H4NiO2F2 (C2/m) was studied in LDA+U, where its average volume per atom equals 7.6 Å^3/atom.

Pb5S2Se2Te (C2/m) (ε = -2.25% along [010], all other strain components zero) was studied in HSE06, where its average nearest-neighbor distance equals 2.968 angstrom, its min. S–1NN distance equals 2.909 angstrom and its distance from S to its farthest first-shell neighbor equals 3.104 angstrom.